Simulation summary

## low-density amorphous structure of InGaZnO₄ at 5.24 grams per cubic centimetre, Ga atom (bonded to 4 O at 1.81 to 1.88 Å) (the 2nd highest in coupling of 4 such), defect-free, melt-quenched sample 3
LAK on r2SCAN geometries results
remark: such values missed their lab check; a learned potential made the glass
⁷¹Ga quadrupolar coupling constant C_Q: -9.0 MHz